Calculated properties

Crystal  Case  Functional  Remark  lg(k/s⁻¹) at 200 °C  lg(k/s⁻¹) at 300 °C  lg(k/s⁻¹) at 400 °C
outward diffusion of N at the Si-terminated MnP-type RhSi(011) surface  axes b < a < c, 1.3 N atoms/nm², from its most stable site up to 2.15 Å deep to that on the surface  RPBE + harmonic transition-state theory on rescaled rev-vdW-DF2 geometries and vibrations  not checked against measurements  7.1  8.2  8.9